Simulation summary

| Formula | Case | Theory | Remark | Result |
|---|---|---|---|---|
| amorphous In-Ga-O with In:Ga = 1:5 | Ga atom (with a share of the trapped electrons; neighbours O at 1.87, 1.95 and 2.02 Å; nearest metal Ga at 2.56 Å; 1.48 Å from the defect) at an O vacancy (charge 0; the missing O was bonded to 3 Ga; nearest metals Ga at 1.5 Å, Ga at 1.6 Å, Ga at 2.3 Å, In at 3.1 Å and Ga at 3.4 Å) | LAK on r²SCAN geometries | such values missed their lab check; a learned potential made the glass; the sign means little, as η is near 1 | ⁷¹Ga NMR quadrupolar coupling parameter C_Q 22.7 MHz; η<sub>Q</sub> 0.88 |
| GeBr + Cl⁺ + 2e⁻ channel in the electron ionization of gas-phase GeClBr | - | ωB97M-V//ωB97X-D3(BJ) | not checked against measurements | thermodynamic threshold (T = 0 K) 17.01 eV |
| antiparallel bilayer of boron phosphide on MoS2 in AbA Cb stacking | stacking written from the bottom layer up, anion sites capitalized, lattice mismatch fully accommodated by strain | HSE06-D3(BJ) on r²SCAN+rVV10 geometries | not checked against measurements | electrostatic potential offset between vacuum plateaus (top minus bottom) 227.5 mV |
| a free-standing (001) film of 4 cation layers cut from β (C2/m) Ga2O3 | indexed on a 12.2 × 3.0 × 5.8 Å cell, bare | LDA on r²SCAN+rVV10 geometries | not checked against measurements; it may have no barrier to the lower form; only metastable | specific surface energy (mean of both faces) 1.92 J m⁻²; energy relative to the bulk β (C2/m) phase 558.8 meV per cation; absolute electrostatic potential energy difference between the vacuum regions on either side of the slab 1.28 eV |
| loss of one Cl from adsorbed cyclopentadienyltitanium trichloride to Al(CH<sub>3</sub>)<sub>2</sub>* producing CpTiCl2* and Al(CH<sub>3</sub>)<sub>2</sub>Cl* on Al-terminated γ-TiAl(110) | - | optB88-vdW//rev-vdW-DF2 | this method puts whole depositions too far uphill | reaction energy for separately adsorbed reactants and products -1.12 eV |
| calcium- and zirconium-codoped wurtzite AlN, with 8.33% and 8.33% of cation sites occupied, respectively | (0001) growth plane, +1% biaxial strain, disorder represented by a single quasi-random Al<sub>40</sub>Ca<sub>4</sub>Zr<sub>4</sub>N<sub>48</sub> supercell | r2SCAN | the same calculation in r2SCAN+rVV10 missed its lab check | electromechanical coupling coefficient k_t² 11.8 % |
| Sr-site co-doped Ruddlesden-Popper Sr<sub>2</sub>TiO<sub>4</sub> (2 La + 2 Na per 4-formula-unit cell) | lowest arrangement found, stress-free, space group Cmm2, the ideal Ruddlesden-Popper cell's axes a ≤ b | PBEsol | not checked against measurements; includes local shifts around the defects | mean polar displacement Δ_Ti along a 0.000 Å; site-averaged Ti polar displacement δ<sub>b</sub> 0.000 Å; mean Ti polar displacement ⟨u<sub>c</sub>⟩ 0.092 Å; ionic polarization P<sub>ion</sub> (nominal charges) 7.1 μC/cm2 |
| SiO<sub>2</sub>(0001) (α-quartz, 9.7 geminal SiOH/nm²) | ordered monolayer of the silanetriol C4H12O3Si (O-H* + R-Si(OH)3 → O-Si(OH)2R* + H2O, R = butyl) | optB88-vdW on rev-vdW-DF2 geometries | not checked against measurements; the silanes aren't cross-linked; a small difference, which magnifies errors; at one density or more, includes a rearrangement of the surface | reaction energy per additional molecule as coverage goes from 3.25 to 4.87 nm⁻² (negative if favourable) -1.1 eV |